the elementary step Ni(CH₂CHCH₂)₂* + * → Ni(CH₂CHCH₂)(CH₂CHCH)* + H* on Ni(111) was studied in rev-vdW-DF2 (remark: this method puts whole depositions too far uphill), where its ΔrE for separately adsorbed species equals -0.48 eV.
the elementary step CHCHCCH* + * → CHCCHC* + H* on Cu(111) was studied in optB88-vdW//rev-vdW-DF2 (remark: not checked against measurements), where its ΔrE for separately adsorbed species equals 1.09 eV.
Within optB88-vdW//rev-vdW-DF2, the reaction TiHBr3* → TiBr3* + H* on Al-terminated γ-TiAl(110) (remark: this method puts whole depositions too far uphill) is found to have a ΔrE for separately adsorbed species of -0.01 eV.
Within rev-vdW-DF2//r2SCAN+rVV10, the reaction O-H* + Hf(MeCp)2Me(OMe) → O-Hf(MeCp)2Me* + MeOH (Hf(MeCp)2Me(OMe) = methoxo(methyl)bis(methylcyclopentadienyl)hafnium) on amorphous Al₂O₃ film surface with an areal OH density of 7.2/nm² (lateral cell area: 2.22 nm²) (remark: not checked against measurements; one patch of a glass that a learned potential made; the slab has a lower form) is found to have a ΔE_rxn (separated reactants → adsorbed products) of -1.25 eV, an E(separated products) − E(separated reactants) of -0.72 eV and a product desorption energy of 0.53 eV.
the reaction Pt(CH3)3* → Pt(CH3)2* + CH3* on Si-terminated PtSi(011) (axes b < a < c) was studied in RPBE//rev-vdW-DF2 (remark: this method puts whole depositions too far uphill; a pose with a barely broken bond is lower), where its ΔrE for separately adsorbed species equals -1.74 eV.
Within r2SCAN+rVV10, the etch step *PtO + *O → PtO2(g) (the Pt is an adatom, and takes O from the terrace) on O-covered Pt(111) (3.7 O atoms per nm² on the terrace) (lateral cell area of 1.07 nm²) (remark: not checked against measurements; its electronic state is in doubt) is found to have a ΔE to the separated products of 2.36 eV.
Within RPBE//rev-vdW-DF2, the decomposition of chemisorbed or physisorbed AlClI to surface-bound AlI and Cl on Al/Rh-terminated RhAl(110) (remark: this method puts whole depositions too far uphill; a pose with a barely broken bond is lower) is found to have a ΔrE for separately adsorbed species of 0.17 eV.
Within RPBE//rev-vdW-DF2, the reaction SiI3N(C(CH3)(NCH3))(CH3)* → SiI2N(C(CH3)(NCH3))(CH3)* + I* on Si-terminated IrSi(011) (axes b < a < c) (remark: not checked against measurements; a lower, chelated state may have been missed) is found to have a ΔrE for separately adsorbed species of -2.18 eV.